Calculated properties

Calculations on the reaction O-H* + CCTBA → O-Co2(CO)6(C6H10·H)* (CCTBA = dicobalt hexacarbonyl tert-butylacetylene) at a full inhibitor layer of (dimethylamino)trimethylsilane (bound by SiMe3(NMe2) + H* → SiC3H9* + C2H7N; 2.8 per nm²), less one molecule per cell, on amorphous SiO2 with 4.1×10¹⁴ OH/cm² (supercell area 1.45 nm², p_gas = 10 Pa) with transition-state theory on r2SCAN+rVV10 (remark: not checked against measurements; no saddle was found; one patch of a glass that a learned potential made; the product can fall back, so it assumes a further step that takes 1 s; the products lie above the transition state; the slab has a lower form; with estimated vibrations) yield a base-10 logarithm of the per-site net rate in s⁻¹ at 150 °C, assuming no competing reactions of -28.6, a base-10 logarithm of the per-site net rate in s⁻¹ at 250 °C, assuming no competing reactions of -26.3 and a base-10 logarithm of the per-site net rate in s⁻¹ at 350 °C, assuming no competing reactions of -24.7.